At the HSE06 ΔSCF on r2SCAN+rVV10 geometries level, a V atom (in Cl3V; bonded to 3 Cl, and to 2 O of the surface) of the adsorbed product of the step O-H* + VCl4 → O-VCl3* + HCl on OH-terminated α-cristobalite SiO2(101) bearing 4.9 single Si–OH groups per square nanometer (adsorption density 0.61 nm⁻²) (remark: its lab check passed, but had no case like this; its calibration, in a metal, may not carry over; the product may have lower forms; less sure, as electrons probably drifted into a level that the hole pulls down; about the mean of a spin-split line; less sure for a transition metal in a compound) shows a V 2p3/2 binding energy (referenced to the vacuum level of the adsorbate-free surface, calibrated to one measured line) of 522.55 eV.
At the rev-vdW-DF2 level, HCOOH(ad) on a Ru(0001) slab preloaded with 2.5 acac ligands per nm² (1.59 nm² cell, acac: acetylacetonate) (remark: this method missed its lab check on clean surfaces) shows an adsorption energy E_ads (negative = bound) of -0.69 eV.
According to PBEsol ΔSCF on r2SCAN+rVV10 geometries, a C atom (in C10H9Co2O4; bonded to O and Co; one of 2 alike) of reacted dicobalt hexacarbonyl tert-butylacetylene (split into C10H9Co2O4 (on Ir), 2 × CO (on Ir) and H (on Ir)) on clean Ir(111) (adsorption density 0.63 nm⁻²) (remark: not checked against measurements; other products may be lower) has a core-level C 1s binding-energy shift (relative to C bonded to O and Co in gaseous CCTBA, a mean over 6 such atoms, after adding the adsorbate-free surface's work function) of -1.80 eV.
According to DFT-HSE06, a complex of an yttrium-on-aluminum substitution and a silicon-on-aluminum substitution in 2H-AlN (energetically preferred configuration in each charge state) (remark: not checked against measurements) has a lowest diagonal component of the elastic dipole tensor in its principal axes, for charge state -1 and a Fermi level at the valence band edge (positive if it swells the crystal) of 11.4 eV, a middle eigenvalue of the elastic dipole tensor, charge state -1, E_F at the valence band maximum (positive for lattice expansion) of 18.2 eV and a largest principal value of the elastic dipole tensor in charge state -1 with the Fermi level at the VBM (positive for lattice expansion) of 26.5 eV.